Simulation summary

formula & space group & theory & net magnetic moment [μB/atom] \\
\hline
rhombohedral lead manganese tungstate (Pb₂MnWO₆) & R3̄m & DFT (r2SCAN) & 0.00 \\